compound; case; method; remark; Δ(2γ_int) per solute atom in the Rice-Wang model, solute at its most stable site on either fracture surface (negative = embrittling) [eV]
Ru segregated at the Σ9 (221)[1-10] symmetric tilt grain boundary in fcc Cu; A = 0.77 nm² per solute; RPBE; only its sign in r2SCAN was checked against measurements; 0.06